First-principles data

[r²SCAN+rVV10] two MoSSe layers stacked halfway between AbA BcB and AbA CaC, the top one Se-Mo-S and the bottom one S-Mo-Se from below, under a vertical pressure of 2 GPa, sites lettered from the bottom, anions in capitals (remark: not checked against measurements): energy (enthalpy) relative to AbA BcB stacking = 24.33 meV per unit cell, interlayer spacing between the facing atomic planes = 3.183 Å